{"formula": "ClO2U", "case": "free-standing 2D crystal", "xc": "TASK", "magnetic moment per atom [μB/atom]": 0.2}